Calculated properties

* Zr8S12TeSe3, nanosheet: PET-OMAD-S (machine-learned potential) E_mix (reference: Zr2S3Se and Zr2S3Te sheets of the same type) 0.562 meV atom⁻¹